DFT results

Compound	Symmetry	Case	Method	Remark	Result
NbLiF6	R-3	(0001) facet	r2SCAN+rVV10	-	semilocal ionisation energy 11.00 eV; semilocal electron affinity 4.94 eV
ordered Li2Hg0.5Cd0.5SnS4	P1	(001) facet	r2SCAN+rVV10	-	semilocal ionisation energy 6.76 eV; semilocal electron affinity 4.47 eV
YBiO4	I41/a	(112) surface	r2SCAN+rVV10	about 0.3 eV less on a face of like energy	semilocal ionisation energy 6.80 eV; semilocal electron affinity 5.13 eV
W7S30	P1	(001) facet	r2SCAN+rVV10	-	semilocal ionisation energy 5.62 eV
Ca6Br2O12	P-1	(001) facet	r2SCAN+rVV10	-	semilocal ionisation energy 5.52 eV; semilocal electron affinity 3.45 eV
Ga3ZnAs3Te	R3m	(11-20) facet, against: TiO2	r2SCAN+rVV10	-	semilocal ionisation energy 5.14 eV; semilocal electron affinity 4.37 eV
Al4In4BiLiF30	P-1	(11-1) facet	r2SCAN+rVV10	about 0.4 eV more on a face of like energy	semilocal ionisation energy 10.13 eV; semilocal electron affinity 7.57 eV
BiHf3Si3BO16	P-4m2	(100) surface	r2SCAN+rVV10	-	semilocal ionisation energy 7.91 eV; semilocal electron affinity 6.85 eV